Computed values

- Ag2In2Sb in Cm: GGA-PBEsol electronic density of states near the Fermi level (within about 0.2 eV) 0.367 states/eV per atom
- Ru$_6$GaSn in P-6m2, No. 187, lattice fixed to that of Mn$_6$GaSn: r²SCAN electronic density of states near the Fermi level (within about 0.2 eV) 1.277 states/eV per atom
- TiPt$_3$Si$_3$Ge in Pm, No. 6, uniaxial [010] strain of -2%: GGA-PBE electronic density of states near the Fermi level (within about 0.2 eV) 0.579 states/eV per atom, strain-induced change in total energy 2.287 meV per atom, longitudinal stress in uniaxial tension (+) or compression (−) -2.132 GPa
- HfCl$_3$ in P6$_3$/mcm, No. 193, 1 GPa: LDA (remark: doubtful) electronic density of states near the Fermi level (within about 0.2 eV) 0.363 states/eV per atom
- CsK$_3$ in Fm-3m, No. 225: PW91 electronic density of states near the Fermi level (within about 0.2 eV) 0.925 states/eV per atom
- FeCoSi$_4$ in R-3m, No. 166, 5 GPa: rev-vdW-DF2 electronic density of states near the Fermi level (within about 0.2 eV) 0.581 states/eV per atom
- hcp Au in P63/mmc: GGA-PBEsol electronic density of states near the Fermi level (within about 0.2 eV) 0.320 states/eV per atom, average Fermi velocity 12.22 10⁵ m/s
- WMo$_3$Co$_4$ in P-6m2, No. 187: LDA electronic density of states near the Fermi level (within about 0.2 eV) 1.142 states/eV per atom, spin polarisation in the vicinity of the Fermi level -9.92 %, highest spin moment of any atom 0.387 Bohr magnetons
- LaPt$_3$B in P6/mmm, No. 191, (0001) biaxial strain, ε = +1.6%: r²SCAN electronic density of states near the Fermi level (within about 0.2 eV) 0.416 states/eV per atom, strain-induced change in total energy 8.837 meV per atom, mean biaxial stress (tension positive) 4.681 GPa
- MgZnTe2 in R-3m: rSCAN (remark: doubtful) electronic density of states near the Fermi level (within about 0.2 eV) 0.178 states/eV per atom
- Y$_2$PtSnO$_6$ in R-3, No. 148: LDA electronic density of states near the Fermi level (within about 0.2 eV) 0.550 states/eV per atom
- Nb$_4$AsP$_3$ in C2, No. 5, (001) biaxial strain, ε = +1.6%: GGA-PBEsol (remark: doubtful) electronic density of states near the Fermi level (within about 0.2 eV) 0.127 states/eV per atom
- MnCoNi$_6$ in P4/mmm, No. 123, [100], [001] shear strain component = +4.5%: WC electronic density of states near the Fermi level (within about 0.2 eV) 1.184 states/eV per atom, spin polarisation in the vicinity of the Fermi level -62.25 %, highest spin moment of any atom 3.292 Bohr magnetons
- W$_4$Mo$_3$ in Fmmm, No. 69, (001) biaxial strain, ε$_∥$ = +1%, ε$_⊥$ = 0: LAK electronic density of states near the Fermi level (within about 0.2 eV) 0.437 states/eV per atom, strain-induced change in total energy 5.830 meV per atom, mean biaxial stress (tension positive) 6.096 GPa
- Ag$_8$S in F-43m, No. 216: r²SCAN electronic density of states near the Fermi level (within about 0.2 eV) 0.161 states/eV per atom, ΔE relative to Immm 105.4 meV per atom
- L12 ScIr$_3$, lattice fixed to that of ScPt$_3$: GGA-PBE electronic density of states near the Fermi level (within about 0.2 eV) 1.120 states/eV per atom, average Fermi velocity 3.683 10⁵ m/s